{"compound": "Sc2BO", "space_group": "Cmcm", "method": "DFT (r2SCAN)", "volume [Å³/atom]": 12.1}
{"compound": "tin telluride SnTe", "space_group": "Pnma", "system": "temperature: 300, bands: hse06, carriers: holes, doping: 19", "method": "AMSET without the carriers' screening of phonons (r²SCAN's bands fitted to HSE06's, with spin-orbit coupling)", "Seebeck coefficient with 10¹⁹ holes per cm³ at 300 K by AMSET [μV/K]": 196, "peak power factor with holes at 300 K by AMSET [μW/(cm K²)]": 13.5, "peak power factor with holes at 300 K by AMSET along the best axis [μW/(cm K²)]": 21.2, "ratio of the best axis's peak power factor with holes at 300 K by AMSET to the worst axis's at that doping": 5.8, "peak figure of merit with holes at 300 K for an assumed lattice": 0.31}
{"compound": "V7SbO20", "space_group": "P1", "system": "(010)-oriented surface", "method": "r²SCAN+rVV10", "surface energy [J/m2]": 0.88}
{"compound": "PtGeS", "space_group": "Pca21", "method": "TASK", "computed excess of the least direct gap over the band gap in TASK [eV]": 0.57}